## Pb3S2Se (No. 139)
LAK results
volume per atom: 29.5 Å³ per atom

## ZnMg3O4 (No. 123), at p = 20 GPa
DFT-PBEsol results
lattice constant a: 2.895 angstrom
unit-cell edge length c: 8.180 angstrom
ρ: 4.899 g cm⁻³
mean distance to the closest neighbouring atom: 2.035 angstrom
smallest first-neighbour distance of oxygen: 2.019 angstrom
distance from oxygen to the furthest atom in its first coordination sphere: 2.071 angstrom

## GeBi2Sb2S7 (No. 164)
GLLB-SC results
hole eff. mass (directional harmonic avg.): 0.439 m0

## AlGa7As6Sb2 (No. 6), at the lattice parameters of Ga7AlP6Sb2
DFT-PBEsol results
mean distance to the closest neighbouring atom: 2.403 angstrom
mean bond length between the As site and its 4 nearest neighbours: 2.399 angstrom

## WSnO5 (No. 107)
DFT-PBE results
remark: doubtful
hole eff. mass (directional harmonic avg.): 1.575 m0

## Ga2PAs (No. 156), biaxially strained by +0.8% in the (0001) plane
DFT-PBEsol results
lattice strain perpendicular to the (0001) planes: -0.296 %

## ZnMg2Cl6 (No. 12)
PBE+D3(BJ) results
static k value: 6.7

## InLi (No. 221), at the lattice parameters of RhIn
MACE-MPA-0 (machine-learned potential) results
B0: 69 GPa
experiment: InLi (β-brass type, Pm-3m): bulk modulus = 46 GPa (high-pressure phase, zero-pressure value from fit)